[PBEsol ΔSCF on r²SCAN+rVV10 geometries] bare Ir(111), C atom (bonded to H, 2 C and Ir; one of 5 alike) of intact adsorbed (1,5-cyclooctadiene)(ethylcyclopentadienyl)iridium, coverage 0.63 per nm² (remark: not checked against measurements; partly dissociated, with a bond stretched by over 18%): core-level C 1s binding-energy shift (relative to C bonded to H, 2 C and Ir in gaseous Ir(EtCp)(cod), a mean over 5 such atoms, after adding the adsorbate-free surface's work function) = -0.43 eV
[LAK on r²SCAN geometries] glassy Ga2O3, O atom (bonded to 4 Ga; to 3 Ga without the defect; 3.15 Å from the defect) at an O vacancy holding two H (charge +2; as one H on metal and a hydroxyl; the missing O was bonded to 3 Ga; nearest metals Ga at 1.9 Å, Ga at 2.3 Å, Ga at 2.5 Å, Ga at 2.7 Å and Ga at 2.9 Å) (remark: such values missed their lab check; a learned potential made the glass): nuclear quadrupole coupling constant C_Q of ¹⁷O = -1.95 MHz